{"formula": "Cr2O3", "sg": "R-3c", "xc": "r2SCAN+rVV10", "remark": "not the ground state", "maximum spin magnetic moment on a single atom [Bohr magnetons]": 2.930, "expt.": "ordered moment = 2.76 μB (corundum, for Cr, extrapolated to 0 K)"}